| compound | functional | remark | energy change of the surface reaction, each species adsorbed on its own [eV] |
|---|---|---|---|
| *MoO2F2 → *MoOF2 + *O over Mo(110) | optB88-vdW//rev-vdW-DF2 | this method puts whole depositions too far uphill | -0.40 |
| the reaction RuO2* → RuO* + O* on Ru(0001) | optB88-vdW//rev-vdW-DF2 | this method puts whole depositions too far uphill | -0.41 |